Compound & Space group & Case & Method & D(E) averaged from about 0.4 eV below to about 0.4 eV above E$_{F}$ [states/eV per atom] \\
\hline
Pb$_{3}$Si$_{2}$C & I$\bar{4}$m2 & neutral vacant lead site ($\mathrm{Va_{Pb}}$) (next to 4 Si), cell size N$_{atoms}$ = 30 & LDA & 0.275 \\
NbWCSi & Pmm2 & substitutional nitrogen impurity at the carbon site ($\mathrm{N_{C}}$), doped with 25% nitrogen & r2SCAN+rVV10 & 0.385 \\
niobium molybdenum sulfide NbMo$_{3}$S$_{8}$ & Pmm2 & substitutional bismuth impurity at the molybdenum site ($\mathrm{Bi_{Mo}}$) (site 1 of 3), 1 in every 6 substituted & PBE+D3(BJ) & 0.390 \\
MoRu$_{3}$ intermetallic & P6$_{3}$/mmc & substitutional vanadium impurity at the molybdenum site, doped with 25% vanadium & LDA & 0.994 \\